amorphous InGaZnO4, In atom (bonded to 5 O; 2.48 Å from the defect) at interstitial H (charge -1; as a hydroxyl; nearest metals In at 2.5 Å, In at 2.5 Å, In at 2.6 Å, Zn at 2.9 Å and Ga at 3.1 Å) | r²SCAN (remark: such values missed their lab check, which had only other elements; a learned potential made the glass; metals trap two of the electrons, and in HSE06 such forms are almost never as stable as charge +1; includes a lasting rearrangement of the glass; the sign means little, as η is near 1) | quadrupole coupling C_Q of ¹¹⁵In: 307 MHz | field-gradient asymmetry η: 0.95